First-principles data

Formula; Case; Functional; Remark; Energy of segregation from the same kind of site in bulk RuAl to the most stable site (negative if bound) [eV]
substitutional Ag on Ru sites at the Σ3 (111)[1-10] STGB in CsCl-structured RuAl; segregant areal density 1.62 nm^-2; RPBE; "not checked against measurements; the solute's site lies off the boundary plane"; 0.24